{"formula": "Lu2MnSe4", "sg": "Fd-3m", "xc": "RS-DDH", "calculated widest gap near the Fermi level [eV]": 1.498, "calculated gap between filled and empty levels [eV]": 1.498, "largest spin moment on one atom [μB]": 4.432}
{"formula": "Hf2Zr2NbN5", "sg": "No. 107", "case": "(110) surface, thickness t = 9.0 Å", "xc": "vdW-DF3-opt1", "work function [eV]": 2.77}
{"formula": "α-UB2C", "xc": "DFT (r2SCAN)", "density of states within about 0.4 eV of the Fermi level [states/eV per atom]": 0.990}
{"formula": "PtZn8", "sg": "No. 139", "xc": "DFT (r2SCAN)", "lattice constant a [Å]": 8.162, "lattice constant c [Å]": 3.778, "density [g/cm³]": 9.475, "mean distance to the nearest neighbour [Å]": 2.692, "mean distance from Zn to its 12 nearest neighbours [Å]": 2.704}